{"formula": "2H-MoS2", "sg": "P6_3/mmc", "case": "C substituting for S neighboring a H interstitial (C_{S}–H_{i}), 2H polytype, experimental lattice constants, charge state -1", "xc": "r2SCAN", "remark": "such values missed their lab check, which had only other elements", "ΔEB(Mo 3d) relative to the perfect crystal (initial state, mean of 3 atoms 2.5 Å from the defect centre) [eV]": -0.69, "ΔEB(S 2p) relative to the perfect crystal (initial state, mean of 6 atoms 3.1 Å from the defect centre) [eV]": -0.48, "initial-state S 2p core-level binding energy shift relative to the pristine crystal for an atom 3.3 Å from the defect center [eV]": -0.54, "ΔEB(S 2p) relative to the perfect crystal (initial state, mean of 3 atoms 3.5 Å from the defect centre) [eV]": -0.14, "initial-state Mo 3d core-level binding energy shift relative to the pristine crystal for an atom 4.0 Å from the defect center [eV]": -0.44}